First-principles data

Calculations on a P interstitial (P<sub>i</sub>) in zirconium lead oxide Zr<sub>3</sub>PbO in Cmcm with r2SCAN meta-GGA yield a total magnetic moment of the cell with one extra P atom relative to the pristine cell of 0.00 μ_B.